Calculated properties

DFT (LDA) gives BAlN2 (space group Pca21) (+3% biaxial strain in the (001) plane, other dimensions held) a CBM effective mass of 0.62 m_0.
DFT (LDA) gives 8H-ZnS (space group P63mc) ((11-20)-plane biaxial strain: +2.4%) a CBM effective mass of 0.15 m_0. Experimentally, unstrained ZnS (phase not stated) has an electron mass of 0.28 m_e (at Γ).
DFT-r2SCAN gives Ca3Al3Si2NbO14 (space group P321) (remark: doubtful) a CBM effective mass of 2.93 m_0.
rev-vdW-DF2 gives Al2Ga4P3As3 (space group Pm) (+2.4% [100] uniaxial strain) (remark: doubtful) a CBM effective mass of 0.18 m_0.
rev-vdW-DF2 predicts that WTe2 (space group P-6m2) (-1% biaxial strain in the (0001) plane) has a CBM effective mass of 0.43 m_0.
DFT-r2SCAN predicts that Be2SbN3 (space group Cmc21) has a CBM effective mass of 0.32 m_0.
DFT-PBEsol predicts that RbKZnTe (space group F-43m) has a CBM effective mass of 0.38 m_0.
SCAN+rVV10 predicts that GaBiTeO6 (space group P312) has a CBM effective mass of 0.49 m_0.
DFT-r2SCAN predicts that MgHgCdSe3 (space group P3m1) (on the lattice of MgHgCdS3) has a CBM effective mass of 0.10 m_0.
SCAN predicts that Mo2CaBaO8 (space group I-4) (remark: doubtful) has a CBM effective mass of 2.39 m_0.
mBJ predicts that Lu2Pb2O5 (space group P4/mmm) (using the Ba2Lu2O5 cell parameters) has a CBM effective mass of 0.37 m_0.
HISS+SOC predicts that C6H5BrN2 (space group P-1) (at 4 GPa) (remark: doubtful) has a CBM effective mass of 1.60 m_0.
DFT-PBEsol gives V2LiNaSe3S (space group C2/m) ((001)-plane biaxial strain: +1.5%) (remark: doubtful: the gap is so narrow that the bands may be inverted) a CBM effective mass of 0.81 m_0.
HSE06+D3 predicts that AlGa3Se2S2 (space group P3m1) (-1.2% [1-100] uniaxial strain) has a CBM effective mass of 0.52 m_0.
DFT-HSE06 gives HfLa2MgO6 (space group R-3) (remark: doubtful: two programs disagree under PBEsol) a CBM effective mass of 1.51 m_0.
r²SCAN+D3(BJ) predicts that GeSnS2Se2 (space group Cm) (remark: doubtful) has a CBM effective mass of 0.39 m_0.